Simulation summary

Compound  Symmetry  Case  Theory  Remark  Formation energy [eV]
F5LaZn  C2/c, monoclinic  neutral V_{Zn} defect, 28 atoms per supercell, pure elements as reference  r²SCAN  -  9.14
Ni2VZn  P4/mmm, tetragonal  neutral O_{i} defect, 32 atoms per supercell, pure elements as reference  HSE06  doubtful: it includes the strain energy of another functional's geometry  0.16
Mg2CoWO6  R3  neutral W vacancy, 40-atom cell, from the pure elements  GGA-PBEsol  -  7.09
Zn3Al2Zr3N8  Cm  neutral Zr vacancy (site 2 of 2), 32-atom cell, from the pure elements  LDA  doubtful: it includes the strain energy of another functional's geometry  10.47